Task: estimate the PBEsol result for Co3RuGeSi3 (space group R3, #146) (+1.5% (0001) biaxial strain).
Answer: density of states within about 0.2 eV of the Fermi level 0.665 states/eV per atom, spin polarisation near the Fermi level -41.29 %, largest spin moment on one atom 0.268 μB and energy relative to the unstrained cell 5.961 meV/atom

Task: estimate the SCAN result for InC (space group Fm-3m, #225) (in the unit cell of InN).
Answer: density of states within about 0.2 eV of the Fermi level 0.468 states/eV per atom and mean Fermi velocity 8.496 10⁵ m/s

Q: What does PBEsol give for Ti2FeMnO6 (space group R3, #146) (at 4.5 gigapascals)?
A: The density of states within about 0.2 eV of the Fermi level is 0.398 states/eV per atom, the spin polarisation near the Fermi level is 88.21 % and the largest spin moment on one atom is 3.432 μB.

Task: estimate the PBE result for Mo2WTa2 (space group Fmmm, #69) (uniaxial strain ε = -1.6% along [001]).
Answer: density of states within about 0.2 eV of the Fermi level 0.547 states/eV per atom

Task: estimate the r2SCAN result for L12 Pd3Fe (+2.4% (110) biaxial strain).
Answer: density of states within about 0.2 eV of the Fermi level 0.614 states/eV per atom, mean Fermi velocity 3.871 10⁵ m/s, spin polarisation near the Fermi level -47.87 % and largest spin moment on one atom 3.504 μB
When unstrained Pd3Fe (Cu3Au type, Pm-3m) is measured, the ordered moment is 2.73 μB (for Fe, 300 K, neutron diffraction and magnetization).

Task: estimate the r2SCAN+D3(BJ) result for CuSr2O2Br2 (space group I4/mmm, #139) (uniaxial strain ε = +1.5% along [001]).
Answer: density of states within about 0.2 eV of the Fermi level 0.119 states/eV per atom, energy relative to the unstrained cell 0.214 meV/atom and uniaxial stress, positive in tension 0.328 GPa

Q: What does SCAN give for WZrN (space group P3m1, #156)?
A: The density of states within about 0.2 eV of the Fermi level is 0.306 states/eV per atom and the mean Fermi velocity is 6.408 10⁵ m/s.

Task: estimate the r2SCAN+rVV10 result for CrGe2S3 (space group Immm, #71).
Answer: density of states within about 0.2 eV of the Fermi level 0.247 states/eV per atom, spin polarisation near the Fermi level 99.82 % and largest spin moment on one atom 3.726 μB

Task: estimate the optB88-vdW result for ZrWGa6 (space group C2/m).
Answer: density of states within about 0.2 eV of the Fermi level 0.359 states/eV per atom

Q: What does PBEsol give for Ge3C (space group P-4m2, #115)?
A: The density of states within about 0.2 eV of the Fermi level is 0.110 states/eV per atom, the shear modulus (Hill average) is 65.75 GPa, the Young's modulus (Hill average) is 162.2 GPa, the elastic constant C11 is 180.1 GPa, the elastic constant C12 is 54.85 GPa and the elastic constant C13 is 65.54 GPa.

Q: What does PBE give for Ga3NAs2 (space group P3m1, #156)?
A: The density of states within about 0.2 eV of the Fermi level is 0.102 states/eV per atom.

Q: What does PBE give for LiBiS3 (space group R-3c)?
A: The density of states within about 0.2 eV of the Fermi level is 0.983 states/eV per atom.

Q: What does PBE give for P3Sb (space group Pm, #6)?
A: The density of states within about 0.2 eV of the Fermi level is 0.193 states/eV per atom.

Q: What does LDA give for Cu5Ir (space group R-3m, #166)?
A: The density of states within about 0.2 eV of the Fermi level is 0.631 states/eV per atom.

Task: estimate the LDA result for PtSnSe4 (space group P-3m1, #164) (in the unit cell of VPtSe4).
Answer: density of states within about 0.2 eV of the Fermi level 0.211 states/eV per atom

Q: What does LAK give for Fe4Zr3Sb2 (space group P-62m, #189) (at 6 gigapascals)?
A: The density of states within about 0.2 eV of the Fermi level is 0.720 states/eV per atom.

Q: What does LAK give for Nb2WMo2 (space group R-3m)?
A: The density of states within about 0.2 eV of the Fermi level is 0.477 states/eV per atom.

Q: What does LDA (VWN) give for hcp metallic silver (starting from hexagonal close packing)?
A: The density of states within about 0.2 eV of the Fermi level is 0.285 states/eV per atom.

Q: What does LDA give for GaAuScHf (space group F-43m, #216)?
A: The density of states within about 0.2 eV of the Fermi level is 1.265 states/eV per atom and the mean Fermi velocity is 2.027 10⁵ m/s.

Q: What does r2SCAN give for Al4Sr (space group I4/mmm, #139) (+1.6% (100) biaxial strain)?
A: The density of states within about 0.2 eV of the Fermi level is 0.243 states/eV per atom, the energy relative to the unstrained cell is 3.861 meV/atom and the mean in-plane stress, positive in tension is 1.709 GPa.

Task: estimate the PBE result for NiPt2Pd (space group Pmmm, #47) (in the unit cell of CoPt2Ni).
Answer: density of states within about 0.2 eV of the Fermi level 1.566 states/eV per atom, mean Fermi velocity 2.774 10⁵ m/s, spin polarisation near the Fermi level -25.56 % and largest spin moment on one atom 0.684 μB

Q: What does MS2 give for cinnabar-phase mercury(II) selenide?
A: The density of states within about 0.2 eV of the Fermi level is 0.385 states/eV per atom.

Q: What does r2SCAN give for Mo3WC4 (space group Pmm2, #25) (+2.4% (001) biaxial strain)?
A: The density of states within about 0.2 eV of the Fermi level is 0.182 states/eV per atom, the energy relative to the unstrained cell is 28.93 meV/atom and the mean in-plane stress, positive in tension is 18.07 GPa.

Task: estimate the PBE result for Ga3N2As (space group I-4m2) (-3% biaxial strain in the (100) plane).
Answer: density of states within about 0.2 eV of the Fermi level 0.091 states/eV per atom, energy relative to the unstrained cell 19.83 meV/atom and mean in-plane stress, positive in tension -7.037 GPa

Task: estimate the RPBE result for Nb2TaC3 (space group I4/mmm, #139).
Answer: density of states within about 0.2 eV of the Fermi level 0.298 states/eV per atom

Task: estimate the PBE result for AgNbZrLi (space group Pmm2, #25) ((100)-plane biaxial strain: +2%, cell clamped out of plane).
Answer: density of states within about 0.2 eV of the Fermi level 1.017 states/eV per atom and mean in-plane stress, positive in tension 3.232 GPa

Q: What does PBE give for AlCuIr (space group C2/m, #12) (at 8 gigapascals)?
A: The density of states within about 0.2 eV of the Fermi level is 0.518 states/eV per atom.

Q: What does PBEsol give for CaIrO3 (space group Cmcm) (+1.6% biaxial strain in the (001) plane)?
A: The density of states within about 0.2 eV of the Fermi level is 0.566 states/eV per atom, the spin polarisation near the Fermi level is -10.04 %, the largest spin moment on one atom is 0.230 μB, the energy relative to the unstrained cell is 6.043 meV/atom and the mean in-plane stress, positive in tension is 5.519 GPa.

Q: What does LDA give for rock-salt AlAs (space group Fm-3m)?
A: The density of states within about 0.2 eV of the Fermi level is 0.426 states/eV per atom and the mean Fermi velocity is 7.308 10⁵ m/s.

Q: What does r2SCAN give for In3Ag2Au (space group Amm2, #38)?
A: The density of states within about 0.2 eV of the Fermi level is 0.277 states/eV per atom.

Q: What does PBEsol give for δ′-LiAl3 (space group Pm-3m) (-0.75% uniaxial strain along [111])?
A: The density of states within about 0.2 eV of the Fermi level is 0.316 states/eV per atom, the mean Fermi velocity is 11.91 10⁵ m/s, the energy relative to the unstrained cell is 0.267 meV/atom and the uniaxial stress, positive in tension is -0.803 GPa.

Task: estimate the PBE result for RuO2 (ruthenia) (space group P42/mnm, #136).
Answer: density of states within about 0.2 eV of the Fermi level 0.560 states/eV per atom